Calculated properties

formula; space group; system; method; result
Pb3CdRu4O14; Pmna; neutral missing O atom, O-rich; r²SCAN; defect formation energy 0.35 eV
tetragonal dimolybdenum boride; -; -; r²SCAN; net moment 0.00 μB/atom
CsVO2; P212121; -; r²SCAN+U; net moment 0.00 μB/atom
Mg8Be8Sn16BiP31; P1; -; an optimally tuned hybrid with spin-orbit coupling; calculated band gap 1.62 eV
Zr3TlB5; R-3m; (0001) surface; r²SCAN; surface energy 0.41 J/m2
Sr2CuO2Cl; R-3m; -; r²SCAN; "shear modulus 21 GPa; Young's modulus 55 GPa"
Ni5Mo9O32; P2; -; r²SCAN+U+rVV10; net moment 0.00 μB/atom
YMn2B2C; I4/mmm; -; r²SCAN; "shear modulus 79 GPa; Young's modulus 197 GPa"